First-principles data

At the a learned potential level, Se0.639Si0.16S0.131Ga0.07 glass shows a density ρ of 3.436 g/cm³, an atom density of 32.313 atoms/nm³ and a ⟨r⟩ of 2.483. At the r2SCAN+rVV10 level, Sn0.66W0.18Ge0.16O2.18 glass (remark: a learned potential made the glass) shows a density ρ of 5.96 g/cm³. At the r2SCAN+rVV10 level, amorphous Nb68Al32 oxide (remark: a learned potential made the glass) shows a density ρ of 3.959 g/cm³, an elastic modulus (E) of 75.283 GPa, an average cation coordination number of 5.172, a mean bond length ⟨d⟩ of 1.908 angstrom and a ΔE_f of -2.929 eV/atom. At the r2SCAN+rVV10 level, amorphous Al55Zr25Ba20 oxynitride with 13% N (remark: a learned potential made the glass) shows a density ρ of 4.278 g/cm³, an elastic modulus (E) of 100.759 GPa, an average cation coordination number of 5.273, a mean bond length ⟨d⟩ of 2.186 angstrom and a ΔE_f of -3.081 eV/atom.